First-principles data

CsVSe<sub>3</sub> [C222<sub>1</sub>, #20], neutral Cs-site vacancy (v<sub>Cs</sub>), 40 atoms per supercell, pure elements as reference by vdW-DF3-opt2 (remark: doubtful: it includes the strain energy of another functional's geometry) => defect formation energy 3.51 eV
ZrTiCSe [P-6m2], neutral Zr interstitial, 32-atom cell, from the pure elements by GGA-PBEsol => defect formation energy 8.11 eV
Sc3Si [Pnma], neutral Sc vacancy (3-fold site), 32-atom cell, Sc-rich by HSE (remark: doubtful: it includes the strain energy of another functional's geometry) => defect formation energy 2.32 eV
ScRu<sub>2</sub>Ge<sub>2</sub> [I4/mmm, #139], neutral Ru-on-Sc antisite defect (Ru<sub>Sc</sub>), 25 atoms per supercell, pure elements as reference by GGA-PBEsol => defect formation energy 4.23 eV
NaAg<sub>3</sub>HfS<sub>4</sub> [P-43m, #215], neutral Ag-on-S antisite defect (Ag<sub>S</sub>), 36 atoms per supercell, pure elements as reference by PET-OMat-S (machine-learned potential) => defect formation energy 3.12 eV
RuPd<sub>7</sub> [Fm-3m, #225], neutral interstitial O (O<sub>i</sub>), 32-site supercell, μ_Ru at the Ru-rich limit by LDA (remark: doubtful: it includes the strain energy of another functional's geometry) => defect formation energy -0.59 eV
Pt<sub>4</sub>Sn [C2/c, #15], neutral Sn-site vacancy (V<sub>Sn</sub>), 30-site supercell, μ_Pt at the Pt-rich limit by r2SCAN+SOC (remark: doubtful: it includes the strain energy of another functional's geometry) => defect formation energy 1.39 eV
MgSnIn<sub>4</sub>Se<sub>8</sub> [R3m, #160], neutral Sn-on-Se antisite defect (Sn<sub>Se</sub>) (next to 3 In and 1 Mg), 28 atoms per supercell, pure elements as reference by r²SCAN => defect formation energy 2.60 eV